| Crystal | Symmetry | Functional | Volume [A^3/atom] |
|---|---|---|---|
| HfTaN | P3m1 | r2SCAN meta-GGA | 14.3 |
| Co₃Ga | I4/mmm | r2SCAN meta-GGA | 11.6 |